Crystal	Case	Theory	Remark	Result
reaction Sc(cyclo[CCHCHCHCH])(Cp)* → Sc(Cp)* + cyclo[CCHCHCHCH]* on Sc/Si-terminated ScSi(010) (axes c < a < b)	-	optB88-vdW//rev-vdW-DF2	the same calculation in rev-vdW-DF2 missed its lab check; a much lower path may exist; no saddle, and the path may rise further	E_max(proposed path) − E(adsorbed reactant) 2.23 eV
elementary step Zn(N(CH3)2)(C2H5)* → Zn(C2H5)* + N(CH3)2* on the (110) surface of W	-	rev-vdW-DF2	this method missed its lab check; no saddle, as the path falls straight to the products	E_max(proposed path) − E(adsorbed reactant) 0.02 eV
reaction Al(C2H5)2Cl* → Al(C2H5)Cl* + C2H5* on Al/Cu-terminated η2-CuAl(001) (axes b < c < a)	-	r2SCAN+rVV10//rev-vdW-DF2	the same calculation in rev-vdW-DF2 missed its lab check; no saddle was found on the path	E_max(proposed path) − E(adsorbed reactant) 0.27 eV; top of the proposed energy profile, with the gas-phase reactant as the zero of energy -1.75 eV
SiH(CH3)3(a) → Si(CH3)3(a) + H(a) on Ru(0001) precovered with 1.3 hexafluoroacetylacetonato ligands/nm²	1.59 nm² cell, hfac: hexafluoroacetylacetonate	RPBE//rev-vdW-DF2	an adsorbed state may be short-lived; it may split as it lands; no saddle was found on the path; the reactant is unbound in this method, so this means little; the top lies below the separated reactants or products	E_max(proposed path) − E(adsorbed reactant) -0.05 eV
SiI2CH3* dissociation to SiICH3* + I* on the Ti5Si3(0001) surface exposing both Si and Ti	-	rev-vdW-DF2	this method missed its lab check; the program warned about an electronic state; no saddle was found on the path	E_max(proposed path) − E(adsorbed reactant) 0.74 eV
surface decomposition of MoO2(acac)2* to MoO(acac)2* + O* on Mo(110) bearing 14.3 Al adatoms per nm²	1.75 nm² cell, acac: acetylacetonate	optB88-vdW//rev-vdW-DF2	the same calculation in rev-vdW-DF2 missed its lab check on clean surfaces' barriers; no saddle, as the path falls straight to the products	E_max(proposed path) − E(adsorbed reactant) 0.14 eV; top of the proposed energy profile, with the gas-phase reactant as the zero of energy -5.26 eV
IrCl(CO)3(ads) → Ir(CO)3(ads) + Cl(ads) on Ir(111) at a B precoverage of 21.3 nm⁻²	slab area 1.03 × 10⁻¹⁴ cm² per cell	optB88-vdW//rev-vdW-DF2	the same calculation in rev-vdW-DF2 missed its lab check on clean surfaces' barriers; the surface itself rearranges; an adsorbed state may be short-lived; the layer rearranges into a higher form than its reference, and a lower one may exist; the search may have missed a lower arrangement of the layer; no saddle, as the path falls straight to the products	E_max(proposed path) − E(adsorbed reactant) 0.14 eV
SiH3N(CH3)2(ads) → SiH2N(CH3)2(ads) + H(ads) on Si-terminated CoSi2(111), CH2CHCH2-precovered at 6.3 nm⁻²	slab area 1.12 × 10⁻¹⁴ cm² per cell	RPBE//rev-vdW-DF2	the surface itself rearranges; the search may have missed a lower arrangement of the layer; no saddle, and the path may rise further; the reactant is unbound in this method, so this means little	E_max(proposed path) − E(adsorbed reactant) 2.60 eV
the reaction Ni(CH2CHCH2)(Cp)* → Ni(Cp)* + CH2CHCH2* on Ni-terminated δ-Ni2Si(100) (axes b < a < c) precovered with 1.9 CH2CHCH2 per nm²	1.05 nm² cell	rev-vdW-DF2	this method missed its lab check on clean surfaces' barriers; the layer rearranges into a higher form than its reference, and a lower one may exist; an adsorbate's ring lies on the surface, and has nearly left its metal; no saddle was found on the path	E_max(proposed path) − E(adsorbed reactant) 0.61 eV